DFT (r2SCAN) gives the (10-11) surface of MgOs2O6 (P321) a surface energy of 1.63 J/m².